Calculated properties

α-quartz SiO<sub>2</sub>(0001) slab terminated with 9.7 fluorine atoms per nm², etch step (*O)SiF3 + HF(g) + NH3(g) → *OH + NH3(g) + SiF4(g) (HF breaking the last Si-O back bond, with NH3 as the proton's relay; once the site has reacted with 1 HF), 1.44 nm² surface cell; HSE06-D3(BJ)//r²SCAN+rVV10 with a CCSD(T) cluster correction (remark: not checked against measurements); pre-reaction coadsorption energy of the two molecules (negative values indicate binding): -0.67 eV; energy of the separated products relative to the separated reactants: -0.09 eV; final-state energy relative to the separated reactants (products still adsorbed): -1.10 eV; combined desorption energy of the two volatile products: 1.01 eV
non-crystalline Si<sub>3</sub>N<sub>4</sub> with surface concentrations [NH<sub>2</sub>] = 4.3 nm⁻² and [NH] = 4.3 nm⁻², etch step (*N)2SiF2 + HF(g) + NH3(g) → (*N)SiF3 + *NH + NH3(g) (HF breaking the Si-N back bond, with NH3 as the proton's relay; once the site has reacted with 1 HF), fourfold-coordinated Si, initially 1.59/1.60 Å from its F neighbors and 1.71/1.73 Å from its N neighbors, 1.71 Å bond dissociates, 1.16 nm² simulation cell; r²SCAN+rVV10 (remark: not checked against measurements; one patch of a glass that a learned potential made; one site of one small amorphous model; the surface is metastable, as it has a lower form); pre-reaction coadsorption energy of the two molecules (negative values indicate binding): -1.35 eV; ΔE on going from isolated reactants to isolated products at the preferred site among those tested: -1.50 eV